rev-vdW-DF2 gives W2S3Te in P3m1 (+1% uniaxial strain along [1-100], other dimensions held) a hole mass (harmonic mean over directions) of 0.846 m_e, an energy relative to the unstrained cell of 1.191 meV/atom and a uniaxial stress, positive in tension of 2.078 GPa. LAK gives GaAgTe₂ in P4̄2₁m, No. 113 (remark: doubtful: it includes the strain energy of another functional's geometry) a formation energy of 0.0 eV/atom. Experiment gives GaAgTe2 (I-42d) a formation enthalpy of -140.2 kJ/mol. PBE+U predicts that Gd₃InP₃ in Pnma, No. 62 has a largest spin moment on one atom of 6.980 μB. MACE-MPA-0 (machine-learned potential) gives CdAgCu in Imma (-1% biaxial strain in the (010) plane) a volume of 17 Å³/atom. revPBE gives a sheet of HfSe2 a theoretical smallest direct gap of 1.238 eV. HSEsol predicts that K₄CrPtF₁₂ in R3̄m, No. 166 (biaxially strained by +1.5% in the (0001) plane, cell otherwise fixed) has a magnetic moment of 0.1 μB/atom. rSCAN gives KAlGeO4 in P31c a formation energy of -2.5 eV/atom. GGA-PBEsol predicts that ordered Sn₀.₂₅Si₀.₇₅O₂ in P2/m, No. 10 (under uniaxial strain of +1.5% in the [001] direction) has a hole mass (harmonic mean over directions) of 1.383 m_e, an energy relative to the unstrained cell of 1.475 meV/atom and a uniaxial stress, positive in tension of 3.794 GPa. r²SCAN predicts that Sr₂HfTiO₆ in Pmm2, No. 25 has an electron effective mass of 1.60 m_e. GGA-PBEsol gives PdIn2 in R3m a density of states within about 0.2 eV of the Fermi level of 0.420 states/eV per atom and a mean Fermi velocity of 7.674 10⁵ m/s. GGA-PBE gives MoCrC2Se2 in P2/m a density of states within about 0.2 eV of the Fermi level of 0.460 states/eV per atom. HSE06@PBE gives Sn₂GeSiO₈ in C2, No. 5 a theoretical band gap of 4.4 eV.